| Crystal | Symmetry | System | Functional | Remark | Result |
|---|---|---|---|---|---|
| In-Ga-Zn oxide (amorphous, 10:1:1 metal atomic ratio) | - | In atom (bonded to 7 O at 2.07 to 2.50 Å), defect-free, melt-quenched sample 3 | HSE06 on r2SCAN geometries | such values missed their lab check, which had only other elements; a learned potential made the glass | quadrupole coupling C_Q of ¹¹⁵In -245 MHz |
| methylated amorphous SiO2 (a model of SiOCH), with 2.8 Si-CH3 and 1.4 OH per nm² | - | reaction Ru(tmm)(CO)3 → Ru(tmm)(CO)2* + CO (Ru(tmm)(CO)3 = tricarbonyl(trimethylenemethane)ruthenium) at a full inhibitor layer of octylphosphonic acid (bound by OctPO3H2 + OH* → PC8H18O3* + H2O; 0.7 per nm²), 1.45 nm² cell | rev-vdW-DF2//r2SCAN+rVV10 | not checked against measurements; one patch of a glass that a learned potential made; the slab may have a lower form | reaction energy (from the separated reactants to the separated products) 1.42 eV |
| amorphous Al₂O₃ with 7.2 OH/nm² | - | reaction SiMe3(NMe2) → SiMe3* + NMe2* (SiMe3(NMe2) = (dimethylamino)trimethylsilane), surface cell area 1.11 nm², p = 10 Pa | transition-state theory on optB88-vdW//r2SCAN+rVV10 | r2SCAN+rVV10 missed its lab check on sticking probabilities; one patch of a glass that a learned potential made; the product can fall back, so it assumes a further step that takes 1 s; the slab has a lower form; with estimated vibrations | log10 of the net rate per site in s⁻¹, ignoring competing reactions (150 °C) -14.9; log10 of the net rate per site in s⁻¹, ignoring competing reactions (250 °C) -15.1; log10 of the net rate per site in s⁻¹, ignoring competing reactions (350 °C) -15.2; log10 of the net rate per site in s⁻¹, ignoring competing reactions (450 °C) -15.3 |
| Ru_Mo defect 2.1 Å below the Mo(110) surface | - | - | RPBE on rescaled rev-vdW-DF2 geometries | the same calculation in rev-vdW-DF2 missed its lab check on pure metals | substitution energy (Ru taken from solid Ru, Mo returned to solid Mo) 0.63 eV; segregation energy (from the like site 4.4 Å deep, negative if this site is favored) 0.04 eV |
| 3C-SiC | F-43m | vacancy of C next to a vacancy of Si, 3C polytype, charge -1, spin 1/2, about Cs symmetry, nucleus: C with 3 Si at 1.83 Å, with the most spin | r2SCAN on HSE06 geometries | in a test radical the isotropic part was over 25% off the all-electron value | isotropic ¹³C hyperfine coupling a 174 MHz; axial ¹³C hyperfine coupling b (A∥ = a + 2b) 57.2 MHz |
| CGaSc₃ | Pm-3m | r²SCAN geometry | LAK + Boltzmann transport with a constant mean free path | not checked against measurements; its Fermi surface is small, so slight doping could change this greatly | transverse orbital magnetoresistance Δρ/ρ (averaged over three axes, with field times mean free path at 100 T nm) 5.1 %; transverse orbital magnetoresistance Δρ/ρ (averaged over three axes, with field times mean free path at 1000 T nm) 190 %; longitudinal orbital magnetoresistance Δρ/ρ (averaged over three axes, with field times mean free path at 100 T nm) 1.2 %; longitudinal orbital magnetoresistance Δρ/ρ (averaged over three axes, with field times mean free path at 1000 T nm) 12 % |
| low-density amorphous structure of InGaZnO₄ at 5.24 grams per cubic centimetre | - | O atom (bonded to 1 In and 2 Zn; to 1 In and 3 Zn without the defect; 3.22 Å from the defect) at interstitial H (charge -1; as a hydroxyl; nearest metals Zn at 2.4 Å, Zn at 2.4 Å, Ga at 2.7 Å, In at 3.0 Å and Zn at 3.4 Å) | LAK on r2SCAN geometries | such values missed their lab check; a learned potential made the glass; metals trap two of the electrons, and in HSE06 such forms are almost never as stable as charge +1; includes a lasting rearrangement of the glass | quadrupole coupling C_Q of ¹⁷O 3.26 MHz |
| a Si vacancy near the interface of HfO2 on Si(001) | - | 3.1 Å into the Si from interface 1, the upper (001) face of Si against HfO2, at a site bonded to 4 Si, Fermi level at the VBM of Si, against Si | r²SCAN | one site in one model; not checked against measurements | formation energy (charge -1) 4.21 eV; formation energy (charge -2) 4.98 eV |
| silicon at the coincidence-lattice interface of iridium (111) with the (0001) face of β-phase Si₃N₄ | - | substitution at the most open Ir site, coverage one solute per 1.60 nm², 25 and 3 surface cells matched, relative rotation 30°, Si₃N₄ strained 3.2% and 3.2% | r²SCAN | not checked against measurements; an idealized interface, with no sites tried inside the Si3N4 | segregation energy from a substitutional site in bulk Ir (negative if bound) -1.04 eV |
| clean (0001) surface of ruthenium | - | Cl atom (bonded to 3 Ru of the surface) of the adsorbed product of the step WCl5 → WCl4* + Cl*, adsorbate coverage of 0.99 per nm² | RPBE ΔSCF on r2SCAN+rVV10 geometries | not checked against measurements; the product may have lower forms | core-level Cl 2p3/2 binding-energy shift (relative to Cl bonded to H in gaseous HCl, after adding the adsorbate-free surface's work function) -3.61 eV |
| the reaction CH2NH* → CHNH* + H* on Al-terminated Al3Ta(110) | - | - | harmonic transition-state theory on RPBE//rev-vdW-DF2 | a lower minimum than the products' lies just after the saddle | log10 of the backward rate constant in s⁻¹ (300 °C, per site at unit coverages) 8.2 |
| Cu2O | Pn-3m | Ag on Cu's site, with the pure elements as reservoirs | r2SCAN with HSE06 band edges | not converged with the cell's size; not checked against measurements | formation energy with Fermi level in mid gap 0.49 eV; most stable charge with Fermi level in mid gap 0.00 e |
| amorphous In-Ga-Zn oxide (In:Ga:Zn = 1:1:2) | - | O atom (neighbours Ga at 1.85 Å (which has 4 O), In at 2.08 Å (5 O), In at 2.19 Å (4 O); 3.57 Å from the defect) at an O vacancy (charge 0; the missing O was bonded to 1 In, 1 Ga and 2 Zn; nearest metals Zn at 1.6 Å, In at 1.9 Å, Zn at 2.3 Å, Ga at 2.5 Å and Zn at 3.2 Å) | LAK ΔSCF on r2SCAN geometries | not checked against measurements; a learned potential made the glass; it may ionize in a larger cell; includes a lasting rearrangement of the glass | core-level O 1s binding-energy shift (relative to its element's mean in the defect-free film) -0.22 eV |
| bare Ir(111) | - | O atom (in ClMoO2; bonded to Mo, and to Ir of the surface; one of 2 alike) of the adsorbed product of the step MoO2Cl2 → MoO2Cl* + Cl*, coverage 0.98 per nm² | RPBE ΔSCF on r2SCAN+rVV10 geometries | not checked against measurements; the product may have lower forms | core-level O 1s binding-energy shift (relative to O bonded to Mo in gaseous MoO2Cl2, after adding the adsorbate-free surface's work function) -2.78 eV |
| diamond cubic Si | - | Ga_Si–Feᵢ pair, charge 0, spin 3/2, about C3v symmetry, nucleus: Si with 4 Si at 2.35 to 2.36 Å, 4.58 Å from the atom with the most spin, mean of 3 alike | DD-PBE0 on HSE06 geometries | - | net spin on the atom (in its Voronoi cell) 0.005 electrons |
| gas-phase dissociation InHEt⁺ → InEt + H⁺ | - | - | ωB97M-V//ωB97X-D3(BJ) | not checked against measurements | dissociation energy at 0 K 8.80 eV |